Crystal & Symmetry & System & Functional & Remark & Result \\
\hline
reaction of adsorbed HCl with adsorbed O to give adsorbed OH and adsorbed Cl on Si-terminated IrSi(011) (lattice constants b < a < c) & - & - & rev-vdW-DF2 & this method missed its lab check & activation energy E$_{a}$ (reference: reactants adsorbed separately) 0.12 eV \\
single Mo adatom at an Si-substituted close-packed step of Mo(110), with every second edge atom replaced by Si & - & - & r2SCAN+rVV10 & the adatom is metastable, as it's lower once it enters or rearranges the surface; the slab's magnetism may be an artefact; the added element's arrangement is assumed & energy at the lower step edge relative to the terrace -0.396 eV \\
Ge(100)-(2×1) surface made up of H–Ge–Ge–OH dimers with all OH groups on one side of the row & - & band of the Ge-O stretch of OH bonded to Ge (3 modes per cell) at the reacting site before the step O-H* + SiMe3(NMe2) → O-SiMe3* + HNMe2, slab model with a cell area of 1.3 nm² & PBEsol & - & bond length averaged over the stretching bonds 1.807 Å \\
C$_{2}$H$_{5}$* dissociation into CH$_{3}$* and CH$_{2}$* on the Al-terminated θ-CuAl$_{2}$(001) surface & - & - & r2SCAN+rVV10//rev-vdW-DF2 & the same calculation in rev-vdW-DF2 missed its lab check & reaction barrier measured from the adsorbed reactant 1.64 eV \\
H-passivated Si$_{0.5}$Ge$_{0.5}$(001)-(2×1) strained to the Si lattice constant (−2.0%) & - & reaction H* + H* → H2(g) (recombinative desorption) at the two atoms of one dimer (Si-H and Ge-H), 2.36 nm² simulation cell & HSE06-D3(BJ)//r2SCAN+rVV10 & r2SCAN+rVV10 missed its lab check on barriers; a higher saddle may lie on the way; one random arrangement of the alloy; other bonds change too; the surface rearranged as it relaxed & forward reaction barrier, E$_{a}$,fwd 2.23 eV; ΔE‡_rev (adsorbed products) 0.56 eV \\
oxygen vacancy in amorphous indium–gallium–zinc oxide (In:Ga:Zn atomic ratio 10:1:1) & - & - & HISS & a learned potential made the glass; not checked against measurements & site-to-site spread (SD) of the lowest single-jump vacancy barrier, q = +2 0.31 eV \\
reaction CH$_{2}$C(O)CHC(CH$_{2}$)O* + O* → CH$_{2}$C(O)CHC(CH)O* + OH* on the Co(0001) surface & - & - & rev-vdW-DF2 & this method missed its lab check & activation energy E$_{a}$ (reference: reactants adsorbed separately) 1.56 eV \\
beta-silicon nitride & - & Ge$_{\mathrm{N}}$ defect, charge -2, spin 1/2, on the N site with 3 Si at a mean 1.74 Å, about Cs symmetry, nucleus: N with 3 Si at 1.74 to 1.75 Å, 2.67 Å from the atom with the most spin & DD-PBE0 on HSE06 geometries & this charge is never the stable one & isotropic part of the nitrogen-14 hyperfine tensor 2.80 MHz; nitrogen-14 anisotropic hyperfine parameter (A∥ − a)/2 1.00 MHz; e²Qq/h (¹⁴N) -2.12 MHz; Voronoi atomic spin population ρ 0.033 electrons \\
MoOBr$_{4}$ & P$\bar{1}$, No. 2 & - & r2SCAN+rVV10//rev-vdW-DF2 & not checked against measurements; has imaginary modes & formation energy (from solid Mo and O₂ gas and Br₂ gas) -1.09 eV/atom \\
reactant complex of the gas-phase protolysis MoH2Cp2 + HCOOH → MoH(HCOO)Cp2 + H2 & - & singlet state & ωB97X-D3(BJ) & - & Mo-H bond length (bond that breaks during the reaction) 1.68 Å; bond order (Mayer) of the Mo–H bond broken on going from reactants to products 0.83; H-O bond length (bond that breaks during the reaction) 0.99 Å; bond order (Mayer) of the H–O bond broken on going from reactants to products 0.89; r(Mo–O) for the bond made in the reaction 3.66 Å; Mayer bond order of the Mo–O bond formed in the reaction 0.00 \\
bare (0001) face of ruthenium & - & reaction Ti(NMe2)4 → C8H23N4Ti* + H* (by C-H scission; Ti(NMe2)4 = tetrakis(dimethylamido)titanium) at a full inhibitor layer of aniline (bound by aniline → C6H6N* + ½ H2; 1.9 per nm²), less one molecule per cell,, 1.57 nm² periodic slab model & r2SCAN+rVV10 & - & reacting C-H distance at the transition state 1.48 Å; reacting H-Ru distance at the transition state 1.64 Å; reacting C-Ru distance at the transition state 2.29 Å \\
appearance of Cl⁺ from gaseous WCl$_{2}$(NH$_{2}$) under electron impact (co-products: WCl(NH$_{2}$) + 2 e⁻) & - & - & PBE0-D3(BJ)//ωB97X-D3(BJ) & not checked against measurements; a ground state's spin is unsure & thermodynamic energy threshold E$_{thr}$ at 0 K 17.58 eV \\
low-density a-InGaZnO$_{4}$ model with ρ = 4.75 g·cm⁻³ & - & O atom (bonded to 1 In and 3 Zn at 1.98 to 2.14 Å), quenched structure 8, no defects & HSE06 on r2SCAN geometries & such values missed their lab check; a learned potential made the glass & ¹⁷O NMR quadrupolar coupling parameter C_Q 3.37 MHz \\
amorphous TiO2 with 4.1 OH per nm² & - & MoCl5 adsorbed on a full inhibitor layer of aniline (bound by aniline + OH* → C6H6N* + H2O; 2.7 per nm²), less one molecule per cell,, 1.46 nm² cell & transition-state theory on rev-vdW-DF2//r2SCAN+rVV10 & not checked against measurements; one patch of a glass that a learned potential made; with estimated vibrations & k$_{B}$ T² d ln k$_{des}$/dT for molecular desorption at 400 °C 1.46 eV; log10 of the molecular desorption rate constant in s⁻¹ at 250 °C 4.5; log10 of the molecular desorption rate constant in s⁻¹ at 400 °C 7.6; log10 of the molecular desorption rate constant in s⁻¹ at 550 °C 9.6 \\
bare NiSi(010), in the setting Pnma, whose b is the shortest axis & - & F atom (bonded to Mo, and to Si of the surface; one of 2 alike) of intact adsorbed MoF6, coverage 0.89 per nm² & PBEsol ΔSCF on r2SCAN+rVV10 geometries & not checked against measurements; the thin slab distorts; the surface is metastable, as it has a lower form; partly dissociated, with a bond stretched by over 18%; at best metastable, as a reacted form is lower & ΔBE(F 1s) vs. F bonded to Mo in MoF$_{6}$(g) (adsorbate-free surface work function Φ added) -2.36 eV \\
Ir(111) whose terrace holds 3.9 F atoms per nm² & - & etch step *IrF4 + *F → IrF5(g) (the Ir is an adatom, and takes F from the terrace), in-plane supercell area: 1.02 nm2 & rev-vdW-DF2//r2SCAN+rVV10 & not checked against measurements; the open-shell product is less sure & energy change of reaction through to fully separated products 3.50 eV; product desorption energy 3.22 eV; desorption energy of the gas-phase product from its most stable adsorbed configuration found 3.28 eV \\
dissociative (e, 2e) ionization of an isolated SnH$_{2}$(NH$_{2}$) molecule into free NH$_{2}$ and the loosely bound complex SnH$_{2}$⁺ & - & - & B2GP-PLYP-D3(BJ)//ωB97X-D3(BJ) & not checked against measurements & thermodynamic energy threshold E$_{thr}$ at 0 K 9.67 eV \\
polar orthorhombic (Pca21) HfO2 with Si on 6.25% of the cation sites & - & (001) film at 0% biaxial strain, one quasi-random Hf30Si2O64 cell & PBEsol & not checked against measurements & average clamped static dielectric constant 25.1; static dielectric constant normal to the film at fixed strain 27.0; mean electronic dielectric constant 5.04; long-axis (a) static dielectric constant, strain-clamped 19.7; static dielectric constant along b at fixed strain 28.6; ε$_{33}$^S (static, polar axis c) 27.0 \\
the gas-phase reaction MoCpEt(CO)3 + NH3 → MoCp(NH2)(CO)3 + C2H6 & - & - & transition-state theory on PBE0-D3(BJ) & not checked against measurements; the barrier from the reactants' complex may be much higher & log10 k$_{eff}$ (s⁻¹) per molecule at 100 Pa co-reactant pressure and 200 °C -21.2; log10 k$_{eff}$ (s⁻¹) per molecule at 100 Pa co-reactant pressure and 300 °C -17.0; log10 k$_{eff}$ (s⁻¹) per molecule at 100 Pa co-reactant pressure and 400 °C -14.0 \\
LuSi (lutetium monosilicide) & Cmcm, No. 63 & single-crystalline, (001) top surface, I ∥ [100], specularity parameter p = 0 at all surfaces & r2SCAN + a Boltzmann size-effect model & not checked against measurements; its bulk resistivity comes from a calculation that missed its lab check & resistivity at 295 K for a film thickness of 5 nm 125 uOhm cm; resistivity at 295 K for a film thickness of 10 nm 88.9 uOhm cm; resistivity at 295 K for a film thickness of 20 nm 69.8 uOhm cm \\
aqueous oxidation of the Si-H bond of Si(SiH3)3-H (a cluster model of silicon) by peracetic acid with HF & - & 3 extra waters included explicitly, relative to the preassociated etchant at 1 M, single-step oxidation path & ωB97M-V/SMD//B3LYP-D4 & this method missed its lab check; probably too high, as this functional overestimates saddles with a long O-O bond & G(TS) − G(separated reactants) at 25 °C for the step that forms Si–O and H–O, breaks Si–H and O–O and transfers 4 H 140.5 kJ mol⁻¹ \\
monoclinic hafnia & P2$_{1}$/c, No. 14 & Au$_{\mathrm{Hf}}$ defect, charge 0, spin 1/2, about C1 symmetry, nucleus: Au with 4 O at 1.94 to 2.01 Å, part of the defect, 3.01 Å from the atom with the most spin & PBEsol on HSE06 geometries & this charge is never the stable one & Voronoi atomic spin population ρ 0.021 electrons \\
gas-phase reaction Li(OiPr) → Li + OiPr & - & - & a collision-limit estimate on CCSD(T)//PBE0-D3(BJ) & not checked against measurements & common logarithm of an upper bound on the high-pressure-limit rate constant in s⁻¹ at 200 °C -26.4; common logarithm of an upper bound on the high-pressure-limit rate constant in s⁻¹ at 300 °C -18.9; common logarithm of an upper bound on the high-pressure-limit rate constant in s⁻¹ at 400 °C -13.7 \\
missing oxygen atom in amorphous In-Zn oxide with an In-to-Zn atomic ratio of 1:1 & - & number of atoms: 162, sample index: 6 & DD-PBE0 + transition-state theory with r2SCAN prefactors & a learned potential made the glass; not checked against measurements & common logarithm of the defect's diffusion coefficient in cm² s⁻¹, charge state +2, 100 °C -18.5; common logarithm of the defect's diffusion coefficient in cm² s⁻¹, charge state +2, 200 °C -15.1; common logarithm of the defect's diffusion coefficient in cm² s⁻¹, charge state +2, 300 °C -12.9; common logarithm of the defect's diffusion coefficient in cm² s⁻¹, charge state +2, 400 °C -11.4 \\